When YSc2AlN4 (Cmmm) is calculated with PBEsol (remark: doubtful: it includes the strain energy of another functional's geometry), the energy of mixing from YSc3N4 and YAl3N4 in the Cmmm structure is 20.87 meV/atom.